Computed values

HSE06 with spin–orbit coupling run on ZnO/Mg0.0625Cd0.0625Zn0.875O on ZnO(0001) (remark: this method failed a lab check: barrier for holes) finished: valence band discontinuity ΔE_v (positive if higher in ZnO) = 0.010 eV
r²SCAN+rVV10 run on Mo2N (001)/orthorhombic SrZrO3 (010) interface finished: minimum interfacial distance = 2.14 Å, dipole potential step across the interface = 0.94 eV
r²SCAN+rVV10 run on PtSi (100)/Ge (111) interface (remark: this method failed a lab check: work of separation) finished: work of separation = 2.17 J/m^2
r²SCAN+rVV10 with HSE06 band edges run on Ga (010)–ML SnS2 interface (remark: the sheet didn't stay whole; this method failed a lab check: a barrier's change between two contacts, against spectra) finished: E_c − E_F at the interface = 1.164 eV, E_F − E_v at the interface = 1.30 eV
r²SCAN+rVV10 run on WSi2 (101)/Y2GeO5 (20-1) interface finished: minimum interfacial distance = 1.72 Å, dipole potential step across the interface = 2.02 eV
r²SCAN+rVV10 run on ZnTe (110)/Pb3O4 (100) interface finished: work of separation = 0.29 J/m^2, minimum interfacial distance = 2.02 Å, dipole potential step across the interface = 0.43 eV
r²SCAN+rVV10 run on Fd-3m LaRh2(111) on Fd-3m LaMg2(111) finished: work of separation = 2.70 J/m^2, minimum interfacial distance = 2.46 Å, work function difference (LaRh2 minus LaMg2) = -0.05 eV
r²SCAN+rVV10 run on AlInP2 (100) [zincblende (110)]/Ga2AsP (112) [zincblende (110)] interface, coincidence cell 4 (remark: not checked against measurements) finished: valence band discontinuity ΔE_v (positive if higher in AlInP2) = -0.38 eV, conduction band discontinuity ΔE_c (positive if higher in AlInP2) = 0.04 eV
r²SCAN run on largely disordered Be3Pt on amorphous ZrO2 (remark: a learned potential made the glass) finished: vacuum work function of the separated metal slab = 4.265 eV, work of adhesion W_ad for rigid separation = 3.541 J/m^2
r²SCAN+rVV10 run on SrMg2N2 (0001)/AgAlSe2 (103) interface finished: work of separation = 0.67 J/m^2, minimum interfacial distance = 1.81 Å, dipole potential step across the interface = -1.88 eV
r²SCAN+rVV10 with HSE06 band edges run on hexagonal GaN (11-20)/InGaP2 (112) [zincblende (110)] interface finished: valence band discontinuity ΔE_v (positive if higher in GaN) = -1.36 eV, conduction band discontinuity ΔE_c (positive if higher in GaN) = 0.06 eV
HSE06 with spin–orbit coupling run on Al0.1875Ga0.8125N/In0.125Al0.625Ga0.25N heterostructure grown on GaN(0001) (remark: this method failed a lab check: barrier for holes) finished: valence band discontinuity ΔE_v (positive if higher in Al0.1875Ga0.8125N) = 0.125 eV
r²SCAN+rVV10 with HSE06 band edges run on monoclinic HfZrO4 (001) [ferroelectric hafnia (100)] covered by Nb3B4 (001) (remark: this method failed a lab check: a barrier's change between two metals on one substrate) finished: E_c − E_F at the interface = 1.64 eV, E_F − E_v at the interface = 4.08 eV
r²SCAN+rVV10 run on I4/mmm Ca2ZnN2(001) on Fm-3m K2SnCl6(100) finished: work of separation = 0.57 J/m^2, minimum interfacial distance = 2.71 Å, dipole potential step across the interface = -1.59 eV
r²SCAN+rVV10 with HSE06 band edges run on RuAl (110) on ZrO2 (001) (baddeleyite type) finished: E_c − E_F at the interface = 1.32 eV
r²SCAN with HSE06 band edges run on MoZr on amorphous ZrO2 (remark: a learned potential made the glass; doubtful) finished: E_F − E_v at the interface = 4.111 eV
r²SCAN+rVV10 run on Mg (0001) on Hf-terminated orthorhombic perovskite-structured SrHfO3 (101) (remark: this method failed a lab check: a work of adhesion's change between two substrates) finished: work of separation = 0.96 J/m^2, work of adhesion (capped at twice the metal surface energy) = 0.96 J/m^2, contact angle θ = 64 deg
r²SCAN with HSE06 band edges run on YCu2 on InAlAs2(001) (remark: this method failed its lab check) finished: E_c − E_F at the interface = 0.18 eV, E_F − E_v at the interface = 1.18 eV
r²SCAN+rVV10 with HSE06 band edges run on PdSe (100) covered by YB4 (100) (remark: this method failed a lab check: a barrier's change between two metals on one substrate) finished: E_c − E_F at the interface = 0.14 eV, E_F − E_v at the interface = 0.77 eV
dielectric-dependent PBE0 run on amorphous Si0.7Y0.3O1.85/GaAs (remark: a learned potential made the glass; this method failed its lab check) finished: calculated band-gap energy of the gate insulator = 7.811 eV
r²SCAN run on BiRe in contact with amorphous HfSiO4 (remark: a learned potential made the glass; this method failed a lab check: effective work function on HfO₂) finished: Φ_m,eff = 4.305 eV
dielectric-dependent PBE0 run on amorphous Mg0.8Al0.2O1.1/Ge (remark: a learned potential made the glass; this method failed its lab check) finished: calculated band-gap energy of the gate insulator = 6.067 eV
r²SCAN+rVV10 run on PbS (111)/GaGeTe (0001) interface finished: work of separation = 0.25 J/m^2, minimum interfacial distance = 3.76 Å, dipole potential step across the interface = -0.16 eV
r²SCAN run on interface between Ni5Ga3 and diamond (110) finished: interfacial energy per unit area (γ_int) = 4.20 J/m^2